{"compound": "monoclinic cobalt diantimonide (001)", "system": "treated as non-magnetic", "method": "r²SCAN", "work function [eV]": 4.75}
{"compound": "La₃Si₂", "space_group": "P4/mbm", "method": "r²SCAN", "average volume per atom [A^3/atom]": 28.3}